When a Mo-on-Te substitution in paratellurite (tellurium dioxide) is calculated with r²SCAN, the net atomic charge of Mo from Bader analysis, defect charge state +2 is 2.77 e, the net atomic charge of Mo from Bader analysis, defect charge state 0 is 2.76 e, the net atomic charge of Mo from Bader analysis, defect charge state -1 is 2.55 e and the net atomic charge of Mo from Bader analysis, defect charge state -2 is 2.33 e.